Simulation summary

Crystal, Symmetry, Case, Method, Remark, Result
C10H10Cl4N2Pt, "C2/m, no. 12", under 6 GPa, LDA, -, mh* (harmonic average over directions) 2.869 m0
D022 Pd3In, -, "+1.2% shear, axes [100] and [001]", PBEsol, -, reflectance R at λ = 589 nm 62.94 %; refractive index at 589 nm 2.427; imaginary part of the refractive index at 589 nm 3.802; refractive index at 193 nm 1.453; imaginary part of the refractive index at 193 nm 1.419
YPt2Al, "P6_3/mmc, no. 194", -, PET-MAD-S 1.6 (machine-learned potential), -, softest optical mode frequency at q = 0 (negative if unstable) 62.87 cm^-1
SrMoFeP2, "I-4m2, no. 119", -, PET-OMat-S (machine-learned potential), without LO-TO splitting, top zone-centre optical mode 375 cm^-1
D019 Fe3Ge, "P6_3/mmc, no. 194", -2.4% biaxial strain parallel to (0001), PBEsol, doubtful, energy relative to the unstrained structure 19.56 meV/atom
RuCu3Al3, R3m, -, PET-MAD-S 1.6 (machine-learned potential), -, Hill shear modulus 57.90 GPa; VRH Young's modulus 150.1 GPa; C11 189.5 GPa; C12 86.53 GPa; C13 79.52 GPa; C33 238.3 GPa
TiNb3P4, "Pmm2, no. 25", -, HSE06, -, enthalpy of formation -0.93 eV per atom
1T-NbS2, P-3m1, +1.2% uniaxial strain along [1-100], OFR2, -, D(E) averaged from about 0.2 eV below to about 0.2 eV above EF 0.635 states/eV per atom; mean carrier speed at the Fermi energy 4.271 10⁵ m/s
AcCd2BiO6, "R3, no. 146", -1.2% biaxial strain parallel to (0001), HSE06, -, theoretical minimum vertical band gap 2.450 eV; mh* (harmonic average over directions) 2.686 m0; energy relative to the unstrained structure 3.285 meV/atom; average in-plane stress (tensile positive) -2.789 GPa
Ti3PtS8, P-3m1, on the lattice of Hf3PtS8, vdW-DF2, -, mh* (harmonic average over directions) 1.222 m0
CrV3, "P4/nmm, no. 129", -, LDA, -, V/N 12.1 A^3/atom
C4H5IN2O, "P-1, no. 2", -1.5% biaxial strain parallel to (010), N12, doubtful, electron effective mass 1.60 m0